First-principles data

SrMgAl3 in I-4m2 | SevenNet-0 (machine-learned potential) | bulk modulus B_0: 42 GPa
TaPt2Al in P4/mmm | r²SCAN | volume: 15 Å^3/atom
Li3TaTe4 in P-43m | mBJ | m_e*: 1.55 m₀
La5YIn2N2 in I4/mmm | r²SCAN (remark: without LO-TO splitting) | top zone-centre optical mode: 366 cm⁻¹
Sc3S2 in R-3m, +2.4% strain along [0001], no Poisson relaxation | LAK | computed band gap E_g: 0.0 eV
Ag4CuAu3P4 in I-42m | GGA-PBEsol | density ρ: 9.941 g/cm3 | ⟨d_NN⟩: 2.489 Å | a: 5.778 Å | lattice constant c: 12.11 Å | mean bond length between the P site and its 9 nearest neighbours: 2.719 Å
IrCuAl4 in P4/mcc | GGA-PBEsol | a: 5.864 Å | lattice constant c: 5.360 Å | density ρ: 6.554 g/cm3 | ⟨d_NN⟩: 2.549 Å
YSbO4 in I41/a | HISS (remark: doubtful) | hole eff. mass (directional harmonic avg.): 1.315 m₀